Computed values

Calculations on bis(tert-butylimido)bis(dimethylamido)molybdenum adsorbed on a full inhibitor layer of pyridine (bound by pyridine → C5H4N* + ½ H2; 4.5 per nm²) on clean TiN(100) (1.78 nm² surface unit cell, gas-phase pressure of 10 Pa) with transition-state theory on r2SCAN+rVV10 (remark: not checked against measurements; with estimated vibrations) yield a log10 of the equilibrium fractional coverage by the intact molecule, ignoring reactions (250 °C) of -9.9.
Calculations on MoCl5 adsorbed on a full inhibitor layer of butyl(dimethylamino)dimethylsilane (bound by SiMe2(nBu)(NMe2) + H* → SiC6H15* + C2H7N; 2.7 per nm²) on amorphous Al₂O₃ surface bearing 7.2 OH groups per nm² (1.11 nm² surface unit cell, gas-phase pressure of 10 Pa) with transition-state theory on HSE06-D3(BJ)//r2SCAN+rVV10 (remark: not checked against measurements; one patch of a glass that a learned potential made; the slab has a lower form; with estimated vibrations) yield a log10 of the equilibrium fractional coverage by the intact molecule, ignoring reactions (400 °C) of -8.2.
With transition-state theory on HSE06-D3(BJ)//r2SCAN+rVV10, we obtain for Mo(CO)6 adsorbed on a full inhibitor layer of trichloro(propyl)silane (bound by Si(nPr)Cl3 + H* → SiC3H7Cl2* + HCl; 2.6 per nm²), less one molecule per cell, on a-Si₃N₄ surface bearing 4.3 NH₂ groups and 4.3 NH groups per nm² (1.16 nm² surface unit cell, gas-phase pressure of 10 Pa) (remark: not checked against measurements; one patch of a glass that a learned potential made; the slab has a lower form; with estimated vibrations) a log10 of the equilibrium fractional coverage by the intact molecule, ignoring reactions (250 °C) of -7.8.
With transition-state theory on ωB97M-V//r2SCAN+rVV10, we obtain for bis(ethylcyclopentadienyl)ruthenium adsorbed on a full inhibitor layer of (dimethylamino)trimethylsilane (bound by SiMe3(NMe2) + H* → SiC3H9* + C2H7N; 2.5 per nm²) on α-cristobalite SiO2(101) with 4.9 single silanols per nm² (1.63 nm² cell, gas at 10 Pa) (remark: not checked against measurements; with estimated vibrations) a log10 of the equilibrium fractional coverage by the intact molecule, ignoring reactions (250 °C) of -8.3.
With transition-state theory on r2SCAN+rVV10, we obtain for HfCl4 adsorbed on a full inhibitor layer of HCOOH (bound by HCOOH → CHO2* + ½ H2; 7.6 per nm²) on clean Ru(0001) (1.57 nm² surface unit cell, gas-phase pressure of 10 Pa) (remark: not checked against measurements; with estimated vibrations) a log10 of the equilibrium fractional coverage by the intact molecule, ignoring reactions (250 °C) of -2.9.
With transition-state theory on optB88-vdW//r2SCAN+rVV10, we obtain for methoxo(methyl)bis(methylcyclopentadienyl)hafnium adsorbed on a full inhibitor layer of aniline (bound by aniline → C6H6N* + ½ H2; 2.0 per nm²), less one molecule per cell, on clean W(110) (1.48 nm² surface unit cell, gas-phase pressure of 10 Pa) (remark: not checked against measurements; with estimated vibrations) a log10 of the equilibrium fractional coverage by the intact molecule, ignoring reactions (250 °C) of -1.7.
With transition-state theory on rev-vdW-DF2//r2SCAN+rVV10, we obtain for (cyclopentadienyl)tris(dimethylamido)hafnium adsorbed on a full inhibitor layer of 3-hexyne (bound by hexyne + H* → C6H11*; 2.5 per nm²), less one molecule per cell, on amorphous HfO₂ surface bearing 6.7 OH groups per nm² (1.19 nm² surface unit cell, gas-phase pressure of 10 Pa) (remark: not checked against measurements; one patch of a glass that a learned potential made; with estimated vibrations) a log10 of the equilibrium fractional coverage by the intact molecule, ignoring reactions (250 °C) of -6.7.
Calculations on HfCl4 adsorbed on a full inhibitor layer of butanal (bound by butanal → C4H7O* + H*; 3.8 per nm²), less one molecule per cell, on pristine C54-TiSi₂(001) (1.57 nm² surface unit cell, gas-phase pressure of 10 Pa) with transition-state theory on rev-vdW-DF2//r2SCAN+rVV10 (remark: not checked against measurements; the inhibitors move aside, over an unknown barrier; the slab has a lower form; with estimated vibrations) yield a log10 of the equilibrium fractional coverage by the intact molecule, ignoring reactions (250 °C) of 0.0.